| crystal | symmetry | theory | bulk modulus K [GPa] |
|---|---|---|---|
| VW8 | I4/mmm | r2SCAN meta-GGA | 307 |
| In3TaO7 (indium tantalum oxide) | P-1, #2 | r2SCAN meta-GGA | 168 |
| Y3Fe3Sc2O12 (yttrium iron scandium oxide) | Ia-3d, #230 | r²SCAN+U | 159 |
| LuAP (LuAlO3) | Ia-3, #206 | r2SCAN meta-GGA | 179 |